Computed values

monoclinic (P21/c) ZrO2 with Al on 12.5% of the cation sites, Ge on 6.25% of the cation sites and compensating vacancies on 3.12% of the O sites (stress-free, one quasi-random Zr26Al4Ge2O62 cell) was studied in GGA-PBEsol (remark: not checked against measurements), where its mean electronic dielectric constant equals 4.98.
polar orthorhombic (Pca21) Hf0.25Zr0.75O2 with Gd on 12.5% of the cation sites and compensating vacancies on 3.12% of the O sites (stress-free, one quasi-random Zr21Hf7Gd4O62 cell) was studied in GGA-PBEsol (remark: not checked against measurements; the polar phase is strongly distorted; a more distorted form of the stress-free polar phase is lower), where its mean electronic dielectric constant equals 5.27.
Within r2SCAN+rVV10, Tm-doped monoclinic ZrO2 (P21/c) with Tm on 12.5% of cation sites and charge-compensating vacancies on 3.12% of O sites (stress-free, one quasi-random Zr28Tm4O62 cell) (remark: not checked against measurements) is found to have a mean electronic dielectric constant of 4.68.
tetragonal (P42/nmc) HfO2 with Y on 12.5% of the cation sites and compensating vacancies on 3.12% of the O sites, with the dopants clustered on neighbouring sites (stress-free, Hf28Y4O62 cell) was studied in r2SCAN+rVV10 (remark: not checked against measurements; the cell is held, and may deform if free), where its mean electronic dielectric constant equals 4.64.
Within r2SCAN+rVV10, polar orthorhombic (Pca21) Hf0.5Zr0.5O2 with Al on 12.5% of the cation sites, Si on 6.25% of the cation sites and compensating vacancies on 3.12% of the O sites (stress-free, one quasi-random Hf13Zr13Al4Si2O62 cell) (remark: not checked against measurements; the polar phase is strongly distorted) is found to have a mean electronic dielectric constant of 4.58.
the P21/c monoclinic phase of HfO2 with Sn dopants occupying 25% of cation sites (stress-free, one quasi-random Hf24Sn8O64 cell) was studied in r²SCAN (remark: not checked against measurements), where its mean electronic dielectric constant equals 4.48.
Within r2SCAN+rVV10, the tetragonal polymorph of ZrO2 (P42/nmc) with silicon replacing 3.12% of the host cations (stress-free, one quasi-random Zr31SiO64 cell) (remark: not checked against measurements) is found to have a mean electronic dielectric constant of 5.06.
Within r²SCAN, m-HfO2 (space group P21/c) with substitutional Al at 3.12% of cation sites and F at 1.56% of anion sites (stress-free, one quasi-random Hf31AlO63F cell) (remark: not checked against measurements) is found to have a mean electronic dielectric constant of 4.48.
m-ZrO2 (space group P21/c) with substitutional La at 6.25% of cation sites and F at 3.12% of anion sites (stress-free, one quasi-random Zr30La2O62F2 cell) was studied in r²SCAN (remark: not checked against measurements), where its mean electronic dielectric constant equals 4.76.
Within r²SCAN, the tetragonal polymorph of ZrO2 (P42/nmc) with titanium replacing 6.25% of the host cations (clamped to the polar phase's (111) plane at -1% biaxial strain, in its own lowest orientation, one quasi-random Zr30Ti2O64 cell) (remark: not checked against measurements; the tetragonal cell is distorted, and is tetragonal only on average) is found to have a mean electronic dielectric constant of 5.11.
m-Hf0.5Zr0.5O2 (space group P21/c) with substitutional Sc at 6.25% of cation sites and F at 3.12% of anion sites (stress-free, one quasi-random Hf15Zr15Sc2O62F2 cell) was studied in GGA-PBEsol (remark: not checked against measurements), where its mean electronic dielectric constant equals 5.04.
Within GGA-PBEsol, the tetragonal polymorph of ZrO2 (P42/nmc) with 3.12% of its cation sites taken by Sr and 3.12% by Mo (stress-free, one quasi-random Zr30SrMoO64 cell) (remark: not checked against measurements) is found to have a mean electronic dielectric constant of 5.59.
P21/c monoclinic ZrO2 with 3.12% La and 3.12% Y cation-site substitution and 1.56% compensating O-site vacancies (stress-free, one quasi-random Zr30LaYO63 cell) was studied in GGA-PBEsol (remark: not checked against measurements), where its mean electronic dielectric constant equals 5.24.
charge-compensated Sc-doped tetragonal HfO2 (P42/nmc) with Sc on 12.5% of cation sites and vacancies on 3.12% of O sites (clamped to the polar phase's (001) plane at +2% biaxial strain, in its own lowest orientation, one quasi-random Hf28Sc4O62 cell) was studied in LDA (remark: not checked against measurements; the tetragonal cell is distorted, and is tetragonal only on average), where its mean electronic dielectric constant equals 4.98.
(Y, Ta) co-doped monoclinic Hf0.5Zr0.5O2 (P21/c) with 6.25% Y and 6.25% Ta on the cation sites (stress-free, one quasi-random Hf14Zr14Y2Ta2O64 cell) was studied in LDA (remark: not checked against measurements), where its mean electronic dielectric constant equals 5.16.
charge-compensated Sr-doped tetragonal ZrO2 (P42/nmc) with Sr on 6.25% of cation sites and vacancies on 3.12% of O sites (clamped to the polar phase's (111) plane at 0% biaxial strain, in its own lowest orientation, one quasi-random Zr30Sr2O62 cell) was studied in r²SCAN (remark: not checked against measurements), where its mean electronic dielectric constant equals 4.95.
tetragonal (P42/nmc) ZrO2 with Ce on 6.25% of the cation sites, with the dopants filling adjacent cation planes in turn, normal to the polar phase's c axis (stress-free, Zr30Ce2O64 cell) was studied in GGA-PBEsol (remark: not checked against measurements), where its mean electronic dielectric constant equals 5.74.
Within GGA-PBEsol, Pca21-phase ZrO2 doped with 6.25% Y and 3.12% Ge (cation-site basis) and containing 1.56% compensating O vacancies (O-site basis) (stress-free, one quasi-random Zr29Y2GeO63 cell) (remark: not checked against measurements) is found to have a mean electronic dielectric constant of 5.39.
Within HSE, tetragonal (P42/nmc) Hf0.5Zr0.5O2 with Al on 6.25% of the cation sites and compensating vacancies on 1.56% of the O sites (stress-free, one quasi-random Hf15Zr15Al2O63 cell) (remark: not checked against measurements; the tetragonal cell is distorted, and is tetragonal only on average; the cell is held, and may deform if free) is found to have a mean electronic dielectric constant of 4.43.
Within r²SCAN, Pca21-phase HfO2 doped with 6.25% La and 3.12% Si (cation-site basis) and containing 1.56% compensating O vacancies (O-site basis) (stress-free, one quasi-random Hf29La2SiO63 cell) (remark: not checked against measurements; a more distorted form of the stress-free polar phase is lower) is found to have a mean electronic dielectric constant of 4.61.
Within LDA, tetragonal Hf0.5Zr0.5O2 (P42/nmc) (clamped to the polar phase's (101) plane at -3% biaxial strain, in its own lowest orientation, one quasi-random Hf16Zr16O64 cell) (remark: not checked against measurements) is found to have a mean electronic dielectric constant of 5.41.
P42/nmc-phase Hf0.5Zr0.5O2 whose cation sites are 6.25% Ta and whose anion sites are 3.12% N (stress-free, one quasi-random Hf15Zr15Ta2O62N2 cell) was studied in HSE (remark: not checked against measurements; the tetragonal cell is distorted, and is tetragonal only on average; the cell is held, and may deform if free), where its mean electronic dielectric constant equals 4.67.
the tetragonal polymorph of ZrO2 (P42/nmc) with 6.25% of its cation sites taken by Si and 6.25% by Ti (stress-free, one quasi-random Zr28Si2Ti2O64 cell) was studied in HSE (remark: not checked against measurements; the tetragonal cell is distorted, and is tetragonal only on average; the cell is held, and may deform if free), where its mean electronic dielectric constant equals 4.66.
O-deficient t-HfO2 (P42/nmc) with 3.12% of O sites vacant and uncompensated (clamped to the polar phase's (111) plane at +2% biaxial strain, in its own lowest orientation, Hf32O62 cell) was studied in r2SCAN+rVV10 (remark: not checked against measurements; the tetragonal cell is distorted, and is tetragonal only on average), where its mean electronic dielectric constant equals 5.06.
Within LDA, tin-doped HfO2 in the polar Pca2_1 phase, Sn on 18.8% of cation sites (stress-free, one quasi-random Hf26Sn6O64 cell) (remark: not checked against measurements) is found to have a mean electronic dielectric constant of 5.15.
Within LDA, ZrO2:(In,Nb) in the polar Pca2₁ phase, on 6.25% and 6.25% of cation sites respectively (stress-free, one quasi-random Zr28In2Nb2O64 cell) (remark: not checked against measurements) is found to have a mean electronic dielectric constant of 5.58.
the tetragonal polymorph of ZrO2 (P42/nmc) with tin replacing 12.5% of the host cations (stress-free, one quasi-random Zr28Sn4O64 cell) was studied in GGA-PBEsol (remark: not checked against measurements), where its mean electronic dielectric constant equals 5.48.
Within GGA-PBEsol, charge-compensated Eu-doped tetragonal Hf0.5Zr0.5O2 (P42/nmc) with Eu on 6.25% of cation sites and vacancies on 1.56% of O sites (stress-free, one quasi-random Hf15Zr15Eu2O63 cell) (remark: not checked against measurements) is found to have a mean electronic dielectric constant of 5.31.
Within LDA, monoclinic (P21/c) ZrO2 with Sm on 6.25% of the cation sites and compensating vacancies on 1.56% of the O sites (stress-free, one quasi-random Zr30Sm2O63 cell) (remark: not checked against measurements) is found to have a mean electronic dielectric constant of 5.20.
tetragonal (P42/nmc) ZrO2 with uncompensated vacancies on 4.69% of the O sites (stress-free, Zr32O61 cell) was studied in LDA (remark: not checked against measurements), where its mean electronic dielectric constant equals 6.72.
Within r²SCAN, m-HfO2 (space group P21/c) with substitutional V at 3.12% of cation sites and N at 1.56% of anion sites (stress-free, one quasi-random Hf31VO63N cell) (remark: not checked against measurements) is found to have a mean electronic dielectric constant of 4.66.
Within r2SCAN+rVV10, charge-compensated Mg-doped tetragonal HfO2 (P42/nmc) with Mg on 6.25% of cation sites and vacancies on 3.12% of O sites (stress-free, one quasi-random Hf30Mg2O62 cell) (remark: not checked against measurements; the tetragonal cell is distorted, and is tetragonal only on average) is found to have a mean electronic dielectric constant of 4.61.